- Ru₂NiSi₆ (Immm, no. 71): PBEsol density of states within about 0.2 eV of the Fermi level 0.364 states/eV per atom